Computed values

| Crystal | Symmetry | Case | Method | Remark | Vacuum work function [eV] | measured |
|---|---|---|---|---|---|---|
| InAu3Sn3 | R-3 | (10-11) surface, 13.1 Å film | r²SCAN+SOC | - | 4.45 | - |
| Zr₂NbIn (110) surface | P4/mmm | 9.9-Å-thick slab | r²SCAN+D3(BJ) | - | 4.34 | - |
| Pd₆Cu₂Ge (100) surface | C2/m | 8.0-Å-thick slab | DFT-HSE06 | - | 4.58 | - |
| Ti₂Au (001) surface | I4/mmm | 22.3-Å-thick slab | r²SCAN+rVV10 | - | 4.27 | - |
| SrMgAg (100) surface | Pnma | 7.7-Å-thick slab | DFT-HSE06 | - | 3.22 | - |
| Sc4ZrAg5 | P4/mmm | (110) surface, 7.1 Å film | r²SCAN+D3(BJ)-ATM | - | 3.62 | - |
| TaNb₆Mo₂ (100) surface | C2/m | 9.7-Å-thick slab | HSEsol | - | 3.79 | - |
| NiSn | P6/mmm | (10-11) surface, 11.4 Å film | r²SCAN+rVV10 | - | 4.72 | - |
| Hf₈Si (100) surface | I4/mmm | 18.6-Å-thick slab | DFT-r2SCAN | - | 3.61 | - |
| Au2AgZn4 | R-3m | (10-11) surface, 3.7 Å film | DFT-PBEsol | - | 3.98 | - |
| SnGeTe₃ (010) surface | Ima2 | 18.9-Å-thick slab | HSE12 | doubtful | 4.48 | - |
| RhCoCu₂Al₆ (11-20) surface | P3m1 | 6.1-Å-thick slab | HSE03 | - | 4.62 | - |
| Y2ZnAl | P4/mmm | (110) surface, 10.0 Å film | HSE12+SOC | - | 3.66 | - |
| Mg₄Au₃Ga (110) surface | P4/mmm | 6.9-Å-thick slab | DFT (LDA) | - | 4.27 | - |
| Au7Cu2 | P-62m | (10-10) surface, 6.7 Å film | DFT-PBEsol | doubtful | 5.22 | - |
| ReGa₃ (100) surface | P4₂/mnm | 6.5-Å-thick slab | DFT-r2SCAN | - | 4.29 | - |
| Hf3NbAl2C2 | P3m1 | (11-20) surface, 8.0 Å film | DFT-HSE06 | - | 3.10 | - |
| InAlSe₃ | R3m | two-dimensional crystal, layer count 2 | DFT (LDA) | doubtful | 6.14 | - |
| BaIrIn₂ (001) surface | Cmcm | 12.1-Å-thick slab | DFT-r2SCAN | - | 3.55 | - |
| Mg3HfAu4 | P4/mmm | (110) surface, 11.4 Å film | DFT-r2SCAN | - | 4.08 | - |
| TiCo₂Al₂ | - | slab model of the (100) surface, slab thickness of about 11 Å | DFT-HSE06 | doubtful | 3.75 | - |
| Ba₃LaO₄ (100) surface | I4/mmm | 13.4-Å-thick slab | r²SCAN+D4 | - | 2.50 | - |
| NbPtGe (010) surface | P2₁/m | 3.9-Å-thick slab | r²SCAN+SOC | - | 4.56 | - |
| Pd₄CuAl₃ (110) surface | P4/mmm | 10.7-Å-thick slab | DFT-r2SCAN | - | 4.76 | - |
| Nb₂MnSi₂ (100) surface | P4/mbm | 12.6-Å-thick slab | BEEF-vdW | not the ground state | 4.10 | - |
| triclinic RhBi₂ (010) surface | - | 12.8-Å-thick slab | DFT-PBEsol | - | 4.20 | - |
| MgPt₄Pd₄ (110) surface | I4/mmm | 11.8-Å-thick slab | DFT-PBEsol | - | 5.51 | - |
| Hf₂PtGa₂ (100) surface | C2/m | 9.0-Å-thick slab | DFT-HSE06 | - | 4.18 | - |
| 4H-elemental silver (11-20) surface | - | 7.2-Å-thick slab | DFT (LDA) | doubtful | 4.60 | Ag (Fm-3m): work function 4.7 eV (clean surface) |
| Ba₃SnCl₂ (010) surface | Immm | 9.9-Å-thick slab | DFT (LDA) | - | 1.91 | - |
| Hf2CSn | R3m | (11-20) surface, 9.9 Å film | r²SCAN+SOC | - | 3.62 | - |
| nickel digermanide (110) surface | Fm-3m | 10.0-Å-thick slab | GAM | - | 4.39 | - |